Within PBEsol on HSE06 geometries, the barium–tungsten complex (Ba(Hf)–W(Hf)) in monoclinic HfO2 (P2_1/c) (charge -2, spin 1, about C1 symmetry, nucleus: Hf with 7 O at 2.06 to 2.27 Å, 3.41 Å from the atom with the most spin) (remark: hardly checked against measurements for such a metal; the isotropic part lacks core polarization) is found to have an isotropic ¹⁷⁷Hf hyperfine coupling a of 6.76 MHz and an axial ¹⁷⁷Hf hyperfine coupling b (A∥ = a + 2b) of -0.21 MHz.